* monoclinic La-Ru-Sn compound La3Ru2Sn7 in No. 10, As at the Sn position (site 2 of 4), site fraction 1/14: HSE06 substitution energy -0.42 eV
* Ca6Mg5Al in C2/m, Mn substituting for Mg (site 1 of 3), 1 in 10: PBEsol substitution energy 1.73 eV
* rhombohedral hafnium tantalum tungsten carbide (Hf2Ta2WC5) in No. 166, Mo at the W position, site fraction 1/4: SevenNet-l3i5 (machine-learned potential) substitution energy -0.38 eV
* RuCo2PtAl4 in C2/m, Zn substituting for Co, 1 in 8: vdW-DF (remark: doubtful: it includes the strain energy of another functional's geometry) substitution energy 1.02 eV